Simulation summary

Calculations on a 2D form of ordered In0.5Ga0.5Se (space group Pmm2) (1 layer) with vdW-DF2 yield a calculated band gap of 0.90 eV.
With HSE, we obtain for Cu2SnS2Se (space group Cmc21) a calculated band gap of 0.60 eV.
Calculations on the (100) surface of Ti4CO5 (space group C2/m) (12.2 Å film) with HSE yield a calculated band gap of 0.00 eV.
With GGA-PBEsol, we obtain for the (001) surface of Ir2Si (space group Pnma) (7.6 Å film) a calculated band gap of 0.00 eV.
Calculations on the (100) surface of Ti5IrGa2 (space group I4/mmm) (11.3 Å film) with LDA yield a calculated band gap of 0.00 eV.
Calculations on the (100) surface of Cd2ZnS2Te (space group Imm2) (4.1 Å film) with HSE yield a calculated band gap of 2.78 eV.
Calculations on the (11-20) surface of SrLaCu2As2 (space group P-3m1) (8.3 Å film) with GGA-PBEsol yield a calculated band gap of 0.00 eV.
With GGA-PBEsol, we obtain for the (100) surface of BaNiSi (space group P4/nmm) (6.0 Å film) a calculated band gap of 0.00 eV.
Calculations on LiAgScAlSe4 (space group I-4) with r²SCANh yield a calculated band gap of 3.02 eV.
Calculations on the (100) surface of YMnFeSi2 (space group I-4m2) (7.7 Å film) with HSE yield a calculated band gap of 0.00 eV.
With HSE, we obtain for the (11-20) surface of Sb4Te3 (space group R-3m) (8.6 Å film) a calculated band gap of 0.23 eV.
With SG4, we obtain for RuOsTe4 (space group P2/m) a calculated band gap of 0.33 eV.
Calculations on the (010) surface of NaBH3 (space group P-1) (12.7 Å film) with r²SCAN yield a calculated band gap of 4.59 eV.
Calculations on the (010) surface of Mg2ZnO3 (space group Cmmm) (6.4 Å film) with GW (G0W0@PBE) yield a calculated band gap of 3.85 eV.
Calculations on the (10-10) surface of Y3PdAl5 (space group P-62m) (12.1 Å film) with r²SCAN+SOC yield a calculated band gap of 0.00 eV.
Calculations on the (110) surface of ZrCu2Zn (space group Fm-3m) (8.7 Å film) with GGA-PBEsol yield a calculated band gap of 0.00 eV.